Calculated properties

compound; space group; system; method; VBM depth below vacuum [eV]
SrAs2O6; P63/mcm; (10-11) surface, 3.9 Å film; r²SCAN+D3(BJ); 8.12